Y₃Cu₃Zn (space group C2/m) by r2SCAN meta-GGA → net moment 0.0 μB/atom
Ba₂PtZn (space group Amm2) by r2SCAN meta-GGA → resistivity times mean free path along worst axis 33.0 ×10⁻¹⁶ Ω m²
CaSc₂Cu₃ (space group P4/mmm) by r2SCAN meta-GGA → colour CIELAB (L*) 73, colour CIELAB (a*) 7, colour CIELAB (b*) 14, colour CIELAB (C*) 16
NiIr3Ge4 (space group Pm) by r2SCAN meta-GGA → mean interband ε2 from 800 to 2500 nm 18
La2PdZn3Al4 (space group P-4m2) by r2SCAN meta-GGA → energy of formation -0.6 eV/atom
NiRhSe4 (space group P2/m) by r2SCAN+rVV10 → elastic constant (C44) 39.9 GPa, elastic constant (C55) 11.6 GPa, elastic constant (C66) 17.1 GPa, elastic constant (C15) 2.7 GPa, elastic constant (C25) -4.0 GPa, elastic constant (C35) 1.5 GPa
Co₅FeO₁₂ (space group C2/m) by r2SCAN+U+rVV10 → electron mass (along b) 1.8 m_e, electron mass (at 8° from a) 2.0 m_e, electron mass (at 8° from the normal to the ab plane) 9.2 m_e
C₈H₁₆Cl₂N₂OPtS (space group P1̄) by r2SCAN+rVV10 → quadrupole coupling size (S) 13.3 MHz, highest NQR line (S) 7.05 MHz